Computed values

crystal, case, functional, remark, result
In2O3 with an amorphous structure, "O atom (bonded to 3 In at 2.07 to 2.23 Å) (the higher in coupling of 2 such), no defects, quench #6", LAK on r2SCAN geometries, such values missed their lab check; a learned potential made the glass, quadrupole coupling C_Q of ¹⁷O 5.35 MHz
w-AlN, "(B_Al + Mg_Al) complex, charge 0, spin 1/2, about Cs symmetry, nucleus: B with 3 N at 1.47 to 1.54 Å, part of the defect, 2.77 Å from the atom with the most spin", HSE06, -, quadrupole coupling eQVzz/h of ¹¹B 3.60 MHz; field-gradient asymmetry η 0.24; net spin on the atom (in its Voronoi cell) 0.001 electrons; net p spin on the atom (in its PAW sphere) -0.005 electrons